| formula | system | functional | remark | result |
|---|---|---|---|---|
| metal-insulator-metal stack (amorphous Al$_2$O$_3$, TaN(001) electrodes, O excess of 4.8 atoms/nm²) | Ta on Al's site (2.4 Å into the amorphous Al2O3 from the electrode's outer plane; nearest its centre are Ta at 0.0 Å, O at 1.9 Å and O at 1.9 Å) in a stack | PBEsol on r2SCAN geometries | atoms' shifts narrowly missed their lab check; one small model of the interface; the stack has a lower, rebuilt form | initial-state contribution to the defect-induced Al 2p binding-energy shift of an atom 3.1 Å from the defect's center -0.11 eV; defect-induced Ta 4f core-level binding energy shift (initial-state approximation, single atom at 3.2 Å from the defect centre, lower-valued of 2 groups there) -0.29 eV; change in Ta 4f binding energy on introducing the defect (initial-state model, single atom, higher in value of 2 kinds of site 3.2 Å from the defect centre) -0.15 eV; initial-state contribution to the defect-induced Al 2p binding-energy shift of an atom 3.3 Å from the defect's center 0.06 eV; initial-state contribution to the defect-induced O 1s binding-energy shift of an atom 3.3 Å from the defect's center 0.39 eV; initial-state contribution to the defect-induced O 1s binding-energy shift of an atom 3.4 Å from the defect's center -0.37 eV |
| sandwich of non-crystalline Al$_2$O$_3$ between molybdenum (110) slabs enriched in oxygen by 6.2 atoms per nm² | Y on Al's site (2.4 Å into the amorphous Al2O3 from the electrode's outer plane; nearest its centre are Y at 0.0 Å, O at 2.1 Å and O at 2.1 Å) in a stack | PBEsol on r2SCAN geometries | atoms' shifts narrowly missed their lab check; one small model of the interface; the stack has a lower, rebuilt form | initial-state contribution to the defect-induced Al 2p binding-energy shift of an atom 3.3 Å from the defect's center 0.02 eV; initial-state contribution to the defect-induced Al 2p binding-energy shift of an atom 3.4 Å from the defect's center 0.05 eV; initial-state contribution to the defect-induced Mo 3d binding-energy shift of an atom 3.5 Å from the defect's center -0.10 eV; initial-state contribution to the defect-induced O 1s binding-energy shift of an atom 3.7 Å from the defect's center -0.40 eV |